Simulation summary

Q: What does PBEsol+SOC give for FeNi2MgN (P4/mmm)?
A: The calculated electronic band gap is 0.0 eV.

Task: estimate the TM result for SnSiGe2 (R3m) (at p = 1 GPa).
Answer: calculated electronic band gap 0.0 eV